DFT results

At the r2SCAN level, tetragonal Ti2Co5AlB2 in P4/mbm shows a titanium 3d occupation number per atom of 2.8, a centroid of the occupied Ti 3d PDOS (EF = 0) of -2.69 eV, a cobalt 3d occupation number per atom of 7.9, a centroid of the occupied Co 3d PDOS (EF = 0) of -2.48 eV, an aluminum 3p occupation number per atom of 2.5 and a centroid of the occupied Al 3p PDOS (EF = 0) of -3.91 eV.